| formula | symmetry | case | functional | median mean free path Λ of thermal energy carriers [nm] | median group velocity of heat-carrying phonons [km/s] | median relaxation time of heat-carrying phonons [ps] |
|---|---|---|---|---|---|---|
| zirconium disulfide | P21/m | 600 K | r2SCAN | 20 | 2.9 | 6.4 |
| platinum(II) sulfate | P42/m | 300 K | r2SCAN | 85 | 2.3 | 32 |
| SnGaAgS4 | I-4 | 300 K | r²SCAN+rVV10 | 48 | 1.8 | 23 |
| BaAu2P4 | Fddd | at 300 K | r2SCAN | 9.7 | 1.7 | 4.8 |